First-principles data

DFT (r2SCAN) predicts that ruthenium diffusion by exchange with a vacancy in nickel monoaluminide in Pm3̄m (on the Ni sublattice, in a pair with one Ni vacancy) (remark: not checked against measurements; activation energies built on it missed their lab check) has a migration barrier (in all three dimensions) of 3.59 eV and a top of the highest hop in which the guest moves (above the lowest guest-vacancy pair) of 3.59 eV.